DFT results

[harmonic transition-state theory on RPBE//rev-vdW-DF2] dissociation of adsorbed HCOOH into adsorbed CHOH and O on PF3-precovered Rh(111) (3.0 PF3 per nm²), cell cross-section 1.01 nm^2 (remark: an adsorbed state may be short-lived; the barrier may be too high, as the path starts above the reactants' lowest state): log10(k_rev/s⁻¹) at 300 °C, per site at unit coverages = 6.0
[harmonic transition-state theory on RPBE//rev-vdW-DF2] H2* splitting into 2 H* on Ru(10-15) precovered with 1.8 dmbd per nm², 1.69 nm² cell, dmbd: 2,3-dimethylbutadiene (remark: no saddle was found on the path): log10(k_rev/s⁻¹) at 300 °C, per site at unit coverages = 7.5, log10 of the reactive sticking coefficient at 300 °C, neglecting site blocking by the layer = 0.0
[harmonic transition-state theory on RPBE//rev-vdW-DF2] reaction Ru(cyclo[C(CH2CH2)CHCHCHCH])(EtCp)* → Ru(EtCp)* + cyclo[C(CH2CH2)CHCHCHCH]* on Al/Ru-terminated RuAl(110): log10(k_rev/s⁻¹) at 300 °C, per site at unit coverages = 0.4
[harmonic transition-state theory on optB88-vdW//rev-vdW-DF2] SiHCl3* → SiHCl2* + Cl* on Ni/Si-terminated NiSi(111) with 8.6 preadsorbed CO per nm², cell cross-section 1.16 nm^2 (remark: the same calculation in rev-vdW-DF2 missed its lab check on clean surfaces' barriers; the surface itself rearranges; the layer rearranges into a higher form than its reference, and a lower one may exist; the barrier may be too high, as the path starts above the reactants' lowest state; further bonds break past the saddle): log10(k_rev/s⁻¹) at 300 °C, per site at unit coverages = -7.8